Computed values

According to DFT-HSE06, Sb on Si's site next to interstitial C in diamond cubic Si (Fd-3m) (in its lowest form at each charge) (remark: a charge isn't stable at this strain) has a transition level above the valence band top at +2% biaxial strain in the (001) plane in the most favourable orientation (0/-1) of 0.899 eV.

At the HSE06 on r2SCAN geometries level, an O atom (bonded to 1 In and 2 Ga; 2.40 Å from the defect) at interstitial H (charge +1; as a hydroxyl; nearest metals Ga at 2.5 Å, In at 2.6 Å, Ga at 2.6 Å, In at 2.7 Å and In at 2.9 Å) in amorphous In-Ga-O with In:Ga = 1:2 (remark: such values missed their lab check; a learned potential made the glass) shows a quadrupole coupling C_Q of ¹⁷O of 4.59 MHz.

According to binary-encounter-Bethe (BEB) theory on G0W0 levels//ωB97X-D3(BJ), gaseous SiH3(SMe) (name: (methanethiolato)silane) (remark: this method missed its lab check) has a peak total electron-impact ionization cross section of 11.7 Å².

According to ωB97M-V//ωB97X-D3(BJ), gaseous TiCl2(dmp) (name: dichloro(3-dimethylaminopropyl)titanium) (remark: not checked against measurements) has an adiabatic electron affinity of 0.87 eV.